First-principles data

evGW@r2SCAN predicts that monoclinic ordered GaTe0.625Se0.25S0.125 (Pm, no. 6) has a calculated band gap of 1.48 eV.